Calculated properties

| Compound | Symmetry | Case | Theory | Remark | Result |
|---|---|---|---|---|---|
| monoclinic TaSn$_3$S$_4$Se$_4$ | Pm | ultrathin sheet, 2-layer stack | N12 | doubtful | average DOS within approximately ±0.2 eV of the Fermi level 0.238 states/eV per atom |
| MgZrAuAg | F-43m | neutral Zr vacancy, 32-atom cell, from the pure elements | GGA-PBEsol | - | energy of formation 1.9 eV |
| In2GaAs3 | Cmc21 | (100) surface, 8.2 Å film | GGA-PBEsol | - | γ$_{surf}$ 0.5 J/m² |
| tetragonal WMoGe$_2$Si$_2$(110) surface | P4/mmm | slab thickness = 9.2 Å | rev-vdW-DF2 | - | average DOS within approximately ±0.2 eV of the Fermi level 0.556 states/eV per atom |